DFT results

formula, case, method, remark, "ε(0/-1) − E_VBM, a-SiO2 [eV]", "thermodynamic transition level (0/-1), energy below the conduction band minimum of amorphous SiO2 [eV]"
vacant O site near the interface of SiO2 on 4H-SiC (0001) and (000-1), "0.7 Å into the amorphous SiO2 from interface 2, the C face, (000-1), of 4H-SiC against SiO2, at a site bonded to 1 C + 1 Si", hybrid DFT (HSE06), one site in one model; one charge is only metastable; this method missed its lab check, 6.29, 1.18